Q: What does VASP (LDA) give for GaAs (Al knock-on, strain +2.2%)?
A: The threshold energy for atomic displacement is 7.25 eV, the min. incident e⁻ energy for displacement is 82.5 keV, the Frenkel defect energy is 4.02 eV and the return barrier is 0.394 eV.

Q: What does VASP (LDA) give for GaAs (Cd knock-on, strain −1%)?
A: The threshold energy for atomic displacement is 8.49 eV, the min. incident e⁻ energy for displacement is 329 keV, the Frenkel defect energy is 3.44 eV and the return barrier is 0.380 eV.

Q: What does VASP (LDA) give for Ga knocked out of GaP at +1.5% strain?
A: The threshold energy for atomic displacement is 8.94 eV, the Frenkel defect energy is 5.44 eV, the return barrier is 0.365 eV and the pair relaxation volume ΔV_rel is 0.402 Å^3.

Q: What does VASP (LDA) give for Hg knocked out of GaAs at −1% strain?
A: The threshold energy for atomic displacement is 9.29 eV, the min. incident e⁻ energy for displacement is 552 keV, the Frenkel defect energy is 3.86 eV and the return barrier is 0.165 eV.

Q: What does VASP (LDA) give for GaAs (In knock-on, strain −1.5%)?
A: The threshold energy for atomic displacement is 11.8 eV, the return barrier is 0.451 eV and the pair relaxation volume ΔV_rel is -7.69 Å^3.

Q: What does PBEsol Born-Oppenheimer dynamics give for InP (Hg knock-on, strain −2.5%)?
A: The threshold energy for atomic displacement is 5.83 eV.

Q: What does VASP (LDA) give for Sn knocked out of InAs at +1% strain?
A: The threshold energy for atomic displacement is 9.15 eV, the return barrier is 0.673 eV and the pair relaxation volume ΔV_rel is -7.19 Å^3.

Q: What does PBEsol Born-Oppenheimer dynamics give for GaP (In knock-on, strain +2%)?
A: The threshold energy for atomic displacement is 9.57 eV.

Task: estimate the VASP (LDA) result for InAs (In knock-on, strain −0.5%).
Answer: threshold energy for atomic displacement 8.57 eV, min. incident e⁻ energy for displacement 337 keV, Frenkel defect energy 3.59 eV and return barrier 0.528 eV